Formula  Space group  Theory  Density [g/cm3]  Formation energy ΔEcp relative to the most competing phases [meV per atom]  Crystal binding energy relative to isolated atoms [eV per atom]
Sr4BeAl7O3(BO3)8F  #146  r2SCAN  2.74  42  6.46